First-principles data

* matlockite-type SrFCl (space group P4/nmm), O substituting for F, 25% O: PBEsol calculated largest eigenvalue gap in the neighborhood of the Fermi level 4.944 eV, calculated occupied-unoccupied gap 0.274 eV
* tetragonal Si2CGe(110) surface (space group I-42d), 3.5-Å-thick slab: HSE03 ionisation energy 5.21 eV
* tetragonal TiNbO4(100) surface (space group I-4m2), 5.9-Å-thick slab: r²SCAN total magnetic moment per atom 0.06 μ_B/atom
* TiTaNbC3 (space group I4mm): PBEsol c33 686.6 GPa, c44 184.2 GPa
* SnSiO4 (space group Cmmm), neutral Sn vacancy, 24-atom cell, from the pure elements: PBEsol (remark: doubtful) E_f 9.42 eV
* rhombohedral Sn2SeTe(11-20) surface (space group R-3m), 4.3-Å-thick slab: HSEsol ionisation energy 5.14 eV
* hexagonal CrSn2(0001) surface (space group P6_422), 12.4-Å-thick slab: PBEsol total magnetic moment per atom 1.01 μ_B/atom
* trigonal LaLuO3 (space group P3m1), Ca_Lu defect, 1/6 substitution: PBE lattice constant a 3.787 Å, lattice parameter c 6.003 Å, average distance from the dopant site to its 4 nearest neighbors 2.327 Å, ΔV_atom/V_atom 1.360 %
* cubic HfTi3N4 (space group Pm-3m): LDA volumetric mass density 8.097 g/cm³, mean nearest-neighbour (NN) spacing 2.132 Å, lattice constant a 4.264 Å, mean bond length at the Ti site for 6-fold coordination 2.132 Å, mean bond length at the Hf site for 6-fold coordination 2.132 Å
* B31 NiSi(100) surface, 7.6-Å-thick slab: PBE vacuum work function 4.73 eV [experimental value: NiSi (Pnma): work function 4.84 eV (approximate value)]
* CrMn2Se3 (space group Immm), (100) surface, 3.7 Å film: PET-OMat-S (machine-learned potential) surface energy σ 0.36 J/m2
* Ni(001) surface, 21.1-Å-thick slab: r²SCAN spin polarization near the Fermi level -77.24 %, largest local spin magnetic moment μ_spin 0.870 μ_B
* monoclinic Pt3Zn3Ge2 (space group Pm), Mg_Zn defect (next to 5 Pt and 1 Zn), 1/12 substitution: r²SCAN DOS within ~0.4 eV of E_F 0.304 states/eV per atom
* SnSi2Ge3 (space group P3m1), B substituting for Si (site 2 of 2), 1 in 8: PBEsol lattice constant a 3.983 Å, lattice parameter c 9.941 Å, average distance from the dopant site to its 4 nearest neighbors 2.169 Å, ΔV_atom/V_atom -3.791 %
* monoclinic Ga4TeSe3 (space group Cm), ultrathin sheet, 2L: r2SCAN+D3(BJ) electron affinity χ 3.70 eV
* KO4Cl (space group Pnma): PBE0@PBE calculated E_gap 8.40 eV [experimental value: band gap 6.0 eV (approximate value)]
* orthorhombic CuSe2(100) surface (space group Pnnm), 10.1-Å-thick slab: revPBE DOS within ~0.2 eV of E_F 0.621 states/eV per atom
* ZrSe3 (space group P21/m), sheet, 1 layer: r2SCAN+rVV10 calculated minimum vertical band gap 1.004 eV
* B2 CaCd (space group Pm-3m): PBE V/N 28.5 Å³ per atom
* orthorhombic PdNiGeSi (space group Pmn2_1): PBE formation enthalpy -0.41 eV per atom
* monoclinic PbSi5Ge4C2 (space group Cm): r²SCAN DOS within ~0.4 eV of E_F 0.089 states/eV per atom, ΔE_mix vs. Cm PbSi5Ge6 and Cm PbSi5C6 246.1 meV/atom
* tetragonal ZrMo2 (space group I4_1/amd), V_Zr⁰ defect, Mo-rich chemical potentials, 24 atoms per supercell, biaxial ε_∥ = -0.8% in (001): PBEsol E_f 5.21 eV
* tetragonal LiSbTe2(100) surface (space group P-42_1m), 14.6-Å-thick slab: HSE06 ionisation energy 5.13 eV
* hexagonal YRu3B2 (space group P6/mmm): PBE DOS within ~0.4 eV of E_F 0.690 states/eV per atom